{"formula": "Si-doped polar orthorhombic (Pca2_1) ZrO₂ with Si on 6.25% of cation sites, the dopants filling adjacent cation planes normal to the polar phase's c axis in turn", "case": "supercell of Zr₃₀Si₂O₆₄, σ_ij = 0 for all components", "xc": "r2SCAN", "ε_r^S (static, mean)": 27.5, "long-axis (a) static dielectric constant, strain-clamped": 20.9, "κ along b (static, fixed strain)": 29.5, "static dielectric constant along the polar c axis at fixed strain": 32.0}
{"formula": "anatase polymorph of TiO₂ with 1 O-site vacancy and substitution of 2 Ti by Nd per 16 formula units", "case": "stress-free P1 cell, most stable atomic arrangement found, axes from the ideal anatase lattice (a ≤ b), evaluated for a single domain at 0 K with strain clamped", "xc": "r²SCAN+rVV10 with PBEsol's Born charges and ε∞", "remark": "this method missed its lab check; functionals disagree over twofold along one direction; the cell is polar, so this may be a frozen ferroelectric's response", "average static dielectric constant": 35.0, "static dielectric tensor component ε_aa": 33.4, "static ε_r along b": 48.9, "static ε_r along c": 22.8}